rev-vdW-DF2 predicts that MoWO$_{6}$ (space group Pm) (remark: doubtful) has a CBM effective mass of 0.74 m0.
HSE06 gives WMnO₄ (space group Cmmm, no. 65) a calculated E$_{gap}$ of 0.00 eV.
PBEsol gives SbTe$_{3}$ (space group R3m) (at a pressure of 8 GPa) a density of states within about 0.2 eV of the Fermi energy of 0.560 states/eV per atom and an average v$_{F}$ of 9.176 10⁵ m/s.
PBEsol gives L1₂-ordered AgPt$_{3}$ (remark: without LO-TO splitting) a maximum zone-center phonon frequency (no LO-TO splitting) of 205 cm⁻¹.